| Formula | Symmetry | Case | Method | Remark | Result |
|---|---|---|---|---|---|
| the reaction CO* → C* + O* on Si-terminated TaSi2(10-12) precovered with 5.9 O per nm² | - | 1.53 nm² cell | optB88-vdW//rev-vdW-DF2 | the same calculation in rev-vdW-DF2 missed its lab check on clean surfaces' barriers; the barrier may be too high, as the path starts above the reactants' lowest state; the surface itself rearranges | difference in gas-referenced transition-state energy between the covered and clean surfaces (covered − clean) 0.29 eV |
| wurtzite AlN | - | point defect Hg_Al, charge 0, spin 1/2, about C3v symmetry, nucleus: Al with 4 N at 1.89 to 1.90 Å, 2.78 Å from the atom with the most spin | r2SCAN on HSE06 geometries | the isotropic part lacks core polarization | isotropic component of the aluminum-27 hyperfine interaction 3.32 MHz; ²⁷Al anisotropic hyperfine constant b (A∥ = a + 2b) 0.31 MHz |
| SiH₃SiH₂* on Si-terminated NbSi₂(101̄2) precovered by N(CH₃)₂* at 3.9 nm⁻² | - | simulation cell of 1.53 nm² in the surface plane | RPBE//rev-vdW-DF2 | the same calculation in rev-vdW-DF2 missed its lab check on clean surfaces; the surface itself rearranges; the layer rearranges into a higher form than its reference, and a lower one may exist; an adsorbed state may be short-lived | formation energy referenced to gas-phase SiH₄ and H₂ 0.56 eV; ΔE_ads relative to the clean surface (positive = weaker adsorption) 1.05 eV |
| β-Ga₂O₃ | C2/m, #12 | point defect Mn_Ga, charge -1, spin 5/2, on the Ga site with 6 O at a mean 2.00 Å, about Cs symmetry, nucleus: Ga with 4 O at 1.80 to 1.87 Å, 3.27 Å from the atom with the most spin, mean of 2 alike | r2SCAN on HSE06 geometries | - | nuclear quadrupole coupling constant (NQCC) of gallium-69 -19.1 MHz; spin-up minus spin-down electron count in the atom's Voronoi cell 0.005 electrons |
| interstitial O near the interface of GeO2 on Ge(001) | - | 3.8 Å into the Ge from interface 1, bonded to 2 Ge at charge 0, Fermi level at the VBM of Ge, against O2 molecules | HSE06 | one site in one model; not converged with the cell's size; not checked against measurements | ΔEf, charge state 0 -1.61 eV |
| wurtzite-structure GaN containing 8.33 at.% magnesium and 8.33 at.% titanium relative to total cations | - | (0001) film, εxx = εyy = -2%, single SQS cell (Ga₄₀Mg₄Ti₄N₄₈), lowest unconstrained switching pathway found, 48 f.u. switched | r2SCAN+rVV10 | not checked against measurements | switching barrier Eb 114.4 meV per formula unit |
| alpha-quartz SiO₂ | P3₂21, #154 | nearest-neighbor Va_Si–Zr_Si pair, total spin moment of 0 μB in the 0 charge state and 1 μB in the -1 charge state | HSE06 | a lower electronic state was found; one vibration describes it poorly; such values missed their lab check | Huang–Rhys factor S for relaxation in charge state 0 from the geometry of charge state -1 67; energy of the effective phonon mode at charge 0, 1D configuration coordinate for the 0/-1 transition 35 meV; Huang–Rhys factor S for relaxation in charge state -1 from the geometry of charge state 0 180; energy of the effective phonon mode at charge -1, 1D configuration coordinate for the 0/-1 transition 26 meV |
| a-Si₃N₄ with F and NH after structural rearrangement | - | one impact of a neutral 25 eV H atom, along the normal, straight-in line passing 1.77 Å from H (z = +0.7 Å) and 1.30 Å from N (z = 0), z from the top, slab at 0 K, when the projectile feels its largest force | PBEsol on r2SCAN geometries | not checked against measurements; one trajectory, not a mean; a learned potential made the glass | relative potential energy (reference: substrate at rest, projectile far from the surface) 15.38 eV |